Simulation summary

reaction of [Cu(H₂O)₆]²⁺ with C₃H₂O₄²⁻ in water to give [Cu(C₃H₂O₄)(H₂O)₃] and 3 H₂O, ligand, in any protonation state: malonate; LC-ωPBE-D3(BJ)/SMD//B3LYP-D4 with no outer waters (remark: the same calculation in ωB97M-V/SMD missed its lab check; the method's mean absolute error on like measurements is 8.8 log units); log10 of the association constant at 25 °C 20.7
complex formation equilibrium [Ga(H₂O)₆]³⁺ + C₂H₈N₂ ⇄ [Ga(C₂H₈N₂)(H₂O)₄]³⁺ + 2 H₂O in aqueous medium, ligand, in any protonation state: ethylenediamine; PBE0-D3(BJ)/SMD//B3LYP-D4 with 12 explicit outer waters (remark: the same calculation in ωB97M-V/SMD missed its lab check; the method's mean absolute error on like measurements is 2.2 log units; a structure keeps a stray imaginary mode); log10 of the association constant at 25 °C 14.3
complex formation equilibrium [In(H₂O)₆]³⁺ + C₆H₁₅NO₃ ⇄ [In(C₆H₁₅NO₃)(H₂O)₃]³⁺ + 3 H₂O in aqueous medium, ligand, in any protonation state: triethanolamine; ωB97M-V/SMD//B3LYP-D4 with no outer waters (remark: this method missed its lab check; the method's mean absolute error on like measurements is 8.1 log units); log10 of the association constant at 25 °C 13.8; standard reaction Gibbs energy at 25 °C -78.7 kJ/mol
[Ru(H₂O)₆]³⁺(aq) + C₃H₆NO₂⁻(aq) ⇌ [Ru(C₃H₆NO₂)(H₂O)₄]²⁺(aq) + 2 H₂O, ligand, in any protonation state: β-alaninate; r²SCAN-D4/SMD//B3LYP-D4 with 12 explicit outer waters (remark: the same calculation in ωB97M-V/SMD missed its lab check; the method's mean absolute error on like measurements is 1.9 log units); log10 of the association constant at 25 °C 16.4
reaction of [Ni(H₂O)₆]²⁺ with C₃H₂O₄²⁻ in water to give [Ni(C₃H₂O₄)(H₂O)₄] and 2 H₂O, ligand, in any protonation state: malonate; ωB97M-V/SMD//B3LYP-D4 with 12 explicit outer waters (remark: this method missed its lab check; the method's mean absolute error on like measurements is 1.8 log units); log10 of the association constant at 25 °C 6.4; standard reaction Gibbs energy at 25 °C -36.6 kJ/mol
the aqueous equilibrium [Al(H2O)6]³⁺ + CH4N2O ⇌ [Al(CH4N2O)(H2O)5]³⁺ + H2O, ligand, in any protonation state: urea; ωB97M-V/SMD//B3LYP-D4 with no outer waters (remark: this method missed its lab check; the method's mean absolute error on like measurements is 8.1 log units); log10 of the association constant at 25 °C 2.9; standard reaction Gibbs energy at 25 °C -16.8 kJ/mol
aqueous complexation reaction [Au(H₂O)₄]3+ + C₂H₃N₃ = [Au(C₂H₃N₃)(H₂O)₃]3+ + H₂O, ligand, in any protonation state: 1,2,4-triazole; ωB97M-V/C-PCM//B3LYP-D4 with no outer waters (remark: the same calculation in ωB97M-V/SMD missed its lab check); log10 of the association constant at 25 °C 24.0
the aqueous equilibrium [Ru(H2O)6]²⁺ + C2H3O2⁻ ⇌ [Ru(C2H3O2)(H2O)5]⁺ + H2O, ligand, in any protonation state: acetate; PBE0-D3(BJ)/SMD//B3LYP-D4 with 12 explicit outer waters (remark: the same calculation in ωB97M-V/SMD missed its lab check; the method's mean absolute error on like measurements is 2.2 log units; a structure keeps a stray imaginary mode); log10 of the association constant at 25 °C 4.2